Simulation summary

crystal & symmetry & system & theory & result \\
\hline
SnPb$_2$O$_6$ & C2/m & - & SevenNet-0 (machine-learned potential) & bulk modulus 78 GPa \\
thenardite (Na2SO4) & Fddd & +3% uniaxial strain along [100] & DFT (LDA) & calculated band gap 5.14 eV \\